formula  system  theory  remark  result
clean β2(2×4) reconstruction of InAs(001)  reaction Sb(CH3)3(g) → Sb(CH3)2* + CH3* (dissociative adsorption) at the two atoms of one dimer (bare As and bare As), topmost dimer, cell area 2.96 nm²  r2SCAN+rVV10  the adsorbed state is at another site  zero-point correction to the adsorption energy before reaction 0.04 eV
(0001) face of β-Si3N4 bearing 6.0 NH2 and 6.0 NH per 100 Å²  reaction N-SiHCl2* + N → N-SiCl2* + NH (hydrogen abstraction by a radical; following N-H* + SiHCl3 → N-SiHCl2* + HCl; the grafted Si is bonded to one NH of the surface), slab area 1.50 nm² per cell  r2SCAN+rVV10  no other adsorption site was searched  zero-point correction to the adsorption energy before reaction 0.01 eV
hydroxylated β-Ga2O3 substrate, (010) face, OH site density 5.8 nm^-2 (terminal) and 5.8 nm^-2 (bridging)  reaction O-Ga(NMe2)2* + H2O → O-Ga(NMe2)(OH)* + HNMe2 (co-reactant's ligand exchange; following O-H* + Ga(NMe2)3 → O-Ga(NMe2)2* + HNMe2; the grafted Ga is bonded to one O and one OH of the surface), periodic surface cell, 1.37 nm²  r2SCAN+rVV10  -  zero-point correction to the adsorption energy before reaction 0.12 eV
Si(100)-(2×1), with one Br on each dimer atom  etch step (*Si)2(*SiBr)SiBr + H(g) → (*Si)(*SiBr)SiHBr + *Si• (H• breaking the Si-Si back bond), 1.18 nm² cell  r2SCAN+rVV10  -  zero-point correction to the adsorption energy before reaction 0.03 eV; zero-point correction to the reaction energy (from the separated reactants to the product) 0.20 eV
TaN(0001) (θ phase), NH-terminated with every next-layer N site filled by NH  reaction N-H* + InMe3 → N-InMe2* + CH4 (first ligand exchange), periodic surface cell, 0.89 nm²  r2SCAN+rVV10  its electronic state is in doubt  zero-point correction to the adsorption energy before reaction 0.03 eV; zero-point correction to the reaction energy (from the separated reactants to the separated products) -0.01 eV
HfF4 (100)  ligand transfer F* + TiCl4 → Cl* + TiFCl3, which hands Cl to a top Hf atom (originally bonded to 6 F; already with 2 Cl in place of as many F), 1.52 nm^2 surface supercell  r2SCAN+rVV10  -  zero-point correction to the adsorption energy before reaction 0.03 eV
Ge(111) with every top Ge atom bearing a single H  etch step (*Ge)SiCl3 + Cl(g) → *Ge• + SiCl4(g) (Cl• breaking the last Si-Ge back bond, from the Si side), 1.25 nm^2 surface supercell  r2SCAN+rVV10  the gas has taken charge in one state, which semilocal DFT tends to put too low; without the halogen atom's spin-orbit coupling  zero-point correction to the adsorption energy before reaction 0.01 eV
α-AlF3(01-12) with one added AlF3 unit  ligand transfer F* + BCl3 → Cl* + BFCl2, which hands Cl to the added Al atom (originally bonded to 5 F; already with 1 Cl in place of as many F), 1.92 nm² cell  r2SCAN+rVV10  -  zero-point correction to the adsorption energy before reaction 0.03 eV; zero-point correction to the reaction energy (from the separated reactants to the separated products) 0.00 eV
InN (0001) face covered with adsorbed hydrogen  reaction SiH2Cl2(g) + H* → SiH2Cl* + HCl(g) (exchange with a surface group; the molecule's Cl atom bonds to the surface group's H atom, and the rest of the molecule stays on the surface) at a surface In atom, θ(H) = 3/4, in-plane cell area 1.30 nm²  r2SCAN+rVV10  -  zero-point correction to the adsorption energy before reaction 0.02 eV
fivefold site on the (100) surface of ScF3  ligand transfer F* + GaCl3 → Cl* + GaFCl2, which hands Cl to a top Sc atom (originally bonded to 5 F), 1.62 nm^2 surface supercell  r2SCAN+rVV10  -  zero-point correction to the adsorption energy before reaction 0.04 eV; zero-point correction to the reaction energy (from the separated reactants to the separated products) 0.00 eV
adsorbate-free Cu(111)  reaction CCTBA → CO* + C11H10Co2O5* (dissociative adsorption), periodic surface cell, 0.88 nm²  r2SCAN+rVV10  a bond of the adsorbed molecule has already changed  zero-point correction to the adsorption energy before reaction -0.07 eV
Si0.5Ge0.5(100)-(2×1), with one Cl on each dimer atom  etch step (*Ge)2(*GeCl)SiCl + Cl(g) → (*Ge)(*GeCl)SiCl2 + *Ge• (Cl• breaking the Si-Ge back bond, from the Si side), at a site where one Si atom starts bonded to Cl at 2.04, Ge at 2.38, Ge at 2.39, Ge at 2.46 Å, 1.22 nm² cell  r2SCAN+rVV10  one random arrangement of the alloy; without the halogen atom's spin-orbit coupling  zero-point correction to the adsorption energy before reaction 0.01 eV
α-cristobalite SiO2(101) terminated by 4.9 non-geminal single silanol groups per nm²  reaction O-SiMe3* + Ta(NMe2)5 → O-Ta(NMe2)4* + SiMe3(NMe2) (inhibitor's displacement; following O-H* + SiMe3(NMe2) → O-SiMe3* + HNMe2; the grafted Si is bonded to one O of the surface), periodic surface cell, 1.63 nm²  r2SCAN+rVV10  -  zero-point correction to the adsorption energy before reaction 0.00 eV; zero-point correction to the reaction energy (from the separated reactants to the separated products) -0.01 eV
α-Al2O3(0001) bearing 15.3 bridging OH per nm² (hydroxylated)  reaction O-GaMe2* + H2O → O-GaMe(OH)* + CH4 (co-reactant's ligand exchange; following O-H* + GaMe3 → O-GaMe2* + CH4; the grafted Ga is bonded to one O and one OH of the surface), slab area 1.37 nm² per cell  r2SCAN+rVV10  includes a rearrangement of the surface  zero-point correction to the adsorption energy before reaction 0.10 eV
clean NiO(100) surface  ligand transfer O* + Hacac → O-H* + acac*, which hands acac to a top Ni atom (originally bonded to 5 O), 1.38 nm^2 surface supercell  r2SCAN+rVV10  -  zero-point correction to the adsorption energy before reaction 0 eV; zero-point correction to the reaction energy (from the separated reactants to the product) -0.02 eV
clean monoclinic ZrO2(-111)  reaction Zr(NMe2)4 → Zr(NMe2)3* + NMe2* (dissociative adsorption), slab area 1.33 nm² per cell  r2SCAN+rVV10  -  zero-point correction to the adsorption energy before reaction -0.01 eV